Computed values

| crystal | symmetry | system | theory | result |
|---|---|---|---|---|
| Mg$_4$Au$_2$In$_5$ | #10 | (20$\bar{1}$)-oriented surface | r2SCAN | γ$_{surf}$ 0.6 J m⁻² |
| Si2Se3 | Pnma | - | r2SCAN+rVV10 | crystal density 4.30 g/cm³; energy relative to competing phases 242 meV/atom; E$_{coh}$ per atom 3.76 eV/atom |